| crystal | case | functional | remark | Hf 4f7/2 binding energy shift relative to the substrate peak [eV] | initial-state contribution to the substrate-referenced hafnium 4f7/2 binding-energy shift [eV] | final-state relaxation term in BE(Hf 4f7/2) − BE(substrate Hf 4f7/2) [eV] |
|---|---|---|---|---|---|---|
| fluorinated (-111) surface of monoclinic HfO2 with 18.3 F atoms per nm² | surface Hf atom (bonded to 4 F and 4 O; 2.2 Å below the adsorbate-free surface's top heavy atom) beside intact adsorbed MoF6, coverage 0.76 per nm² | r²SCAN ΔSCF on r²SCAN+rVV10 geometries | its lab check passed, but had no case like this; the surface is metastable, as it has a lower form; a bond of the surface opens; less sure for a transition metal in a compound | 1.02 | 0.68 | 0.34 |